compound & functional & remark & activation barrier from the adsorbed reactant [eV] \\
\hline
Al(C2H5)3Cl(ads) → Al(C2H5)2Cl(ads) + C2H5(ads) on Al/Cu-terminated θ CuAl2(101) & rev-vdW-DF2 & this method missed its lab check; an earlier saddle may be higher; only an estimate, as no saddle converged & 0.17 \\